Relaxed structures from a DFT study of the aqueous cleavage of the Si-Sb bond of SiF3-SbH2 (a cluster model of antimony-doped silicon) by HF; 3 further explicit waters

They can include metastable forms and fragments. Learned potentials proposed many of the starting structures.

The reactants' complex (4 F, 9 H, 3 O, 1 Sb and 1 Si atoms, singlet), relaxed in B3LYP-D4 in a continuum of water:
18
pbc="F F F"
F -4.006 0.804 0.425
Si -2.397 0.941 0.382
F -2.149 1.658 -1.037
F -2.098 2.079 1.479
Sb -1.231 -1.338 0.685
F 0.56 1.679 0.076
O 0.663 0.239 -2.313
O 2.151 0.212 1.123
O 2.402 -1.432 -0.969
H -2.644 -1.862 1.514
H -0.56 -0.744 2.148
H 2.297 -0.481 0.414
H 0.523 0.832 -1.547
H -0.199 -0.183 -2.455
H 1.237 1.067 0.562
H 1.713 -0.254 1.854
H 1.977 -2.289 -0.809
H 1.762 -0.929 -1.532

The products' complex (4 F, 9 H, 3 O, 1 Sb and 1 Si atoms, singlet), relaxed in B3LYP-D4 in a continuum of water:
18
pbc="F F F"
F 2.26 -1.697 -0.339
Si 1.333 -1.759 1
F -0.045 -1.926 0.024
F 2.701 -1.59 1.969
Sb 0.826 1.702 -1.795
F 1.053 -3.238 1.628
O -1.426 0.946 1.092
O -2.172 -0.463 -0.839
O 0.649 -0.389 1.686
H 1.256 2.87 -2.985
H -0.218 2.831 -1.022
H -1.961 -0.011 -1.674
H -1.142 1.825 0.776
H -0.462 1.129 -2.781
H -1.457 -1.124 -0.722
H -1.812 0.427 0.257
H -0.571 0.425 1.356
H 1.189 0.041 2.368

The products' complex (4 F, 9 H, 3 O, 1 Sb and 1 Si atoms, singlet), relaxed in B3LYP-D4 in a continuum of water:
18
pbc="F F F"
F 0.823 0.863 2.315
Si 1.864 0.678 1.023
F 2.315 -0.791 1.554
F 2.806 0.507 -0.344
Sb -0.857 -2.417 -0.511
F 2.751 1.949 1.515
O 0.516 0.897 -0.013
O -1.907 1.141 0.644
O 0.521 0.534 -2.513
H -2.353 -1.567 -0.544
H -0.631 -2.043 1.149
H -0.178 1.055 -2.942
H 0.262 -0.394 -2.647
H -0.463 1.006 0.32
H 0.548 0.771 -1.044
H -2.304 0.253 0.603
H -2.052 1.443 1.555
H -1.661 -3.886 -0.118

The products' complex (4 F, 9 H, 3 O, 1 Sb and 1 Si atoms, singlet), relaxed in B3LYP-D4 in a continuum of water:
18
pbc="F F F"
F 1.749 -1.782 -0.62
Si 1.21 -1.765 0.92
F -0.356 -2.116 0.36
F 2.761 -1.408 1.472
Sb 1.026 1.881 -1.492
F 1.233 -3.188 1.714
O -1.51 0.921 1.082
O -2.112 -0.461 -0.911
O 0.6 -0.382 1.651
H 1.376 2.975 -2.774
H -0.322 2.835 -1.006
H -1.704 -0.062 -1.699
H -1.248 1.822 0.815
H 0.034 0.932 -2.529
H -1.516 -1.201 -0.663
H -1.836 0.418 0.21
H -0.649 0.422 1.358
H 1.261 0.159 2.111

An intermediate (4 F, 9 H, 3 O, 1 Sb and 1 Si atoms, singlet), relaxed in B3LYP-D4 in a continuum of water:
18
pbc="F F F"
F -1.739 1.967 -2.296
Si -1.713 0.807 -1.063
F -1.066 -0.301 -2.11
F -3.351 0.722 -1.056
Sb -0.18 2.274 0.432
F -1.692 -0.442 0.178
O 1.177 -1.945 -1.641
O 2.138 -0.284 2.069
O 0.471 -1.749 0.798
H -1.152 2.028 1.824
H -1.001 3.728 0.041
H -0.383 -1.247 0.677
H 0.494 -1.362 -2.027
H 0.843 -1.864 -0.16
H 1.998 0.647 1.823
H 2.007 -0.312 3.031
H 2.025 -1.52 -1.848
H 1.123 -1.149 1.326

An intermediate (4 F, 9 H, 3 O, 1 Sb and 1 Si atoms, singlet), relaxed in B3LYP-D4 in a continuum of water:
18
pbc="F F F"
F 1.411 -0.913 0.868
Si -0.05 -1.335 0.067
F -0.571 -2.3 1.356
F 0.644 -2.672 -0.664
Sb -1.42 0.718 1.088
F 0.375 -0.4 -1.319
O 2.269 1.537 1.007
O -1.693 -1.927 -0.977
O 1.226 2.13 -1.123
H -2.896 -0.159 1.25
H -1.947 1.377 -0.413
H -2.537 -1.642 -0.581
H 1.995 0.578 1.074
H 1.849 2.004 1.753
H -1.757 -2.892 -1.097
H 0.483 2.748 -1.014
H 0.818 1.257 -1.338
H 1.801 1.891 0.064
